Computed values

When migration of the complex of substitutional Cu and a vacancy on Rh sites along the Σ3 (112) symmetric tilt grain boundary about [1-10] in CsCl-structured RhAl is calculated with DFT-r2SCAN (remark: not checked against measurements), the energy of the defect at the boundary minus that of the same defect in bulk RhAl is -0.92 eV.

When interstitial O near the interface of SiO2 on the polar faces of GaN (5.1 Å into the GaN from interface 2, the N face, (000-1), of GaN against SiO2, bonded to 4 Ga at charge +2, bonded to 3 Ga at charge -2) is calculated with DFT-HSE06 (remark: one site in one model; this method missed its lab check), the A_iso(14N) of the atom with the highest spin population, q = -1 is 23.7 MHz.

When the Re_Mo–V_Mo complex in molybdenite (molybdenum(IV) sulfide) (P63/mmc, no. 194) (2H polytype, at the measured lattice, charge -1, atom: S with 2 Mo at 2.34 to 2.38 Å, 2.5 Å from the defect) is calculated with DFT-r2SCAN, the ground-state Bader charge of S is -0.59 e and the change in S Bader charge relative to the perfect crystal is 0.03 e.

We ran RPBE//r²SCAN+rVV10 on the reaction Li* + F* + Hacnac(g) → Li vacancy + Li(acnac)(g) + HF(g) (acnac = 4-iminopent-2-en-2-olate) at a top Li atom (originally bonded to 5 F) on LiF surface with (100) orientation (1.18 nm² cell) (remark: r2SCAN+rVV10 missed its lab check on which materials etch) and found that its overall energy of reaction per atom etched is 2.99 eV.

When gaseous CHClI2 (name: chlorodiiodomethane) is calculated with binary-encounter-Bethe (BEB) theory on G0W0 levels//ωB97X-D3(BJ) (remark: not checked against measurements), the total electron impact ionisation cross-section at 70 eV is 16.5 Å², the total electron impact ionisation cross-section at 100 eV is 15.2 Å², the total electron impact ionisation cross-section at 200 eV is 11.3 Å², the total electron impact ionisation cross-section at 500 eV is 6.24 Å² and the total electron impact ionisation cross-section at 1000 eV is 3.70 Å².

We ran DFT-r2SCAN on Ti on Si's site with added H near the interface of nitrided SiO2 on the polar faces of 4H-SiC (3.1 Å into the 4H-SiC from interface 1, the Si face, (0001), of 4H-SiC against nitrided SiO2) (remark: one site in one model; its depth differs with its charge; not checked against measurements) and found that its defect passivation energy (products minus reactants) for a molecular H2 reservoir, with E_F midway between the VBM and CBM of 4H-SiC is 0.03 eV.

We ran HSE06 at r²SCAN's lattice on the Sc_Hf–Si_Hf complex in ordered Hf0.5Zr0.5O2 (Pc, no. 7) (polar orthorhombic phase, Hf and Zr in alternate (001) planes, charge -1, C1 symmetry) (remark: the structure may be metastable in r2SCAN) and found that its mean separation of the defect's silicon atom from 4 neighbouring oxygen atoms is 1.666 Å.

We ran TASK on r²SCAN geometries on AlSb (F-43m) with S on 3.12% of the Sb sites (5.4×10²⁰ cm⁻³) (periodic array of neutral dopants, at the undoped r2SCAN+rVV10 lattice, no spin-orbit coupling) (remark: not checked against measurements; its carriers are neither clearly free nor bound) and found that its E_c(L) − E_CBM in the undoped host is 0.373 eV and its height of the zone-center valley above the bottom of the conduction band in the pure host is 0.956 eV.

When a C atom (bonded to H, O and 2 C; one of 4 alike) of intact adsorbed Zr(OiPr)4 on α-cristobalite SiO2(101) with 4.9 single silanols per nm² (coverage 0.61 per nm²) is calculated with r²SCAN+rVV10 (remark: at best metastable, as a reacted form is lower), the bond distance R(C–H) is 1.10 Å, the bond distance R(C–O) is 1.41 Å, the length of the C–C bond is 1.52 Å and the z − z(top heavy atom of the adsorbate-free surface) is 2.2 Å.

We ran r²SCAN with half a core hole on an O atom (neighbours Zn at 1.95 Å (which has 4 O), Zn at 2.14 Å (4 O), In at 2.16 Å (5 O), In at 2.25 Å (5 O); 2.63 Å from the defect) at an O vacancy (charge 0; the missing O was bonded to 1 In and 3 Zn; nearest metals In at 1.7 Å, Zn at 2.0 Å, Zn at 2.3 Å, Zn at 2.5 Å and Zn at 3.4 Å) in amorphous InGaZnO_x (In/Ga/Zn molar ratio 3/1/2) (1 eV broadening, energy scale calibrated to ZnO's measured peak) (remark: such values missed their lab check; a learned potential made the glass; it may ionize in a larger cell) and found that its onset energy of the oxygen K-edge NEXAFS spectrum at the 0.25 Mb level is 530.77 eV, its O K-edge XAS intensity-weighted average energy (IWAE, 528–548 eV) is 538.32 eV, its E_peak (O K-edge XAS, peak 1 of 4) is 533.3 eV, its absorption peak position E_peak at the O K edge (peak 2 of 4) is 535.5 eV, its position of the 3rd of 4 oxygen K-edge X-ray absorption peaks is 538.3 eV and its energy of the 4th of 4 peaks in the oxygen K-edge X-ray absorption spectrum is 544.4 eV.

We ran HSE06 on r²SCAN+rVV10 geometries on B3-type Al0.67Sc0.33N with cation-site occupancies of 4.17% Zn and 4.17% Hf (stress-free, one quasi-random Al28Sc16Hf2Zn2N48 cell) (remark: this method missed its lab check) and found that its calculated E_g (counting any defect levels) is 3.4 eV.

We ran r²SCAN on HSE06 geometries on a Cu_Hf center in hafnon (hafnium orthosilicate) (charge -1, spin 1, about C2v symmetry, nucleus: O with 1 Si at 1.63 Å, 1 Cu at 2.00 Å and 1 Hf at 2.14 Å, 2.0 Å from the atom with the most spin, mean of 2 alike) and found that its nuclear quadrupole coupling constant of ¹⁷O is 5.03 MHz and its integrated spin magnetization in the atom's Voronoi volume is 0.221 electrons.

We ran DFT-HSE06 on a Fe_i center in luzonite-type Ga0.75Al0.25As (an ordered alloy) (remark: a lower state may be missing; a charge may not be stable; this method missed its lab check) and found that its highest stable charge state is 2 e.

We ran r²SCAN+rVV10 on a 3-atom Sn cluster on bare Ge(100), with buckled dimers (p(2×2)) (lowest form found, unreacted with the surface) (remark: this method missed its lab check; the flat form isn't level) and found that its energy released per atom when isolated adatoms aggregate into the cluster (positive if exothermic) is 0.38 eV, its energy cost of splitting off one atom as an isolated adatom is 0.45 eV and its cluster binding energy per atom with respect to atoms in vacuum (> 0 if bound) is 3.57 eV.

We ran DD-PBE0 on HSE06 geometries on a Ni_Y center in cubic yttrium(III) oxide (Ia-3, no. 206) (charge -2, spin 1/2, on the Y site with 6 O at a mean 2.28 Å, about C1 symmetry, nucleus: Ni with 3 O at 2.01 to 2.06 Å, part of the defect and with the most spin) and found that its integrated spin magnetization in the atom's Voronoi volume is 1.024 electrons.

We ran r²SCAN+rVV10 on the etch step (*As)2(*Br)2InBr → the surface without it + InBr3(g) (InBr3 leaving; once the site has reacted with 3 Br2) on clean In0.5Ga0.5As(110) slab (1.46 nm² cell) (remark: the alloy is an ordered stand-in; the saddle covers only part of the step) and found that its ZPVE correction to the reaction barrier is -0.01 eV.